Crystal & Symmetry & Theory & Result \\
\hline
Hf3Ni4Bi4 & I-42m & r²SCAN & hole mass (in the ab plane) 0.46 m_e; hole mass (along c) 4.7 m_e \\
AuSBr & P21/c, monoclinic & r2SCAN+SOC & valence spin splitting 0.00 meV; valence spin splitting coefficient α 0.00 eV Å; conduction spin splitting 0.00 meV; conduction spin splitting coefficient α 0.00 eV Å \\